Computed values

formula  symmetry  functional  excess of the least direct gap over the band gap by DD-r2SCANH [eV]
Zn₂NBr  I4̄2d  DD-r²SCANH with spin-orbit coupling  0.00